Computed values

4H-SiC [P63mc], interstitial Mn by DFT-r2SCAN => Mn–C nearest-neighbour bond length for charge +2 2.11 Å, Mn–Si nearest-neighbour bond length for charge +1 2.09 Å, Mn–C nearest-neighbour bond length for charge 0 1.94 Å, Mn–C nearest-neighbour bond length for charge -1 1.89 Å